According to RPBE ΔSCF on r2SCAN+rVV10 geometries, a surface Ni atom (bonded to 5 Si, and to Al of the adsorbate; 0.1 Å below the adsorbate-free surface's top heavy atom) beside reacted AlMe2Cl (split into CH3AlCl (on Ni and Si) and CH3 (on Si)) on bare NiSi(010), in the setting Pnma, whose b is the shortest axis (coverage 0.89 per nm²) (remark: its lab check passed, but had no case like this; the thin slab distorts; the surface is metastable, as it has a lower form; other products may be lower) has a ΔBE(Ni 2p3/2) vs. the substrate peak of -0.43 eV.